Computed values

Calculations on an Os_i center in Si-I (charge 0, spin 1, about Td symmetry, nucleus: Si with 4 Si at 2.35 to 2.36 Å, 8.17 Å from the atom with the most spin, mean of 12 alike) with PBEsol on HSE06 geometries (remark: the isotropic part lacks core polarization) yield a ²⁹Si a_iso of -2.38 MHz and an anisotropic HF interaction constant b for ²⁹Si (defined by A∥ = a + 2b) of -0.23 MHz.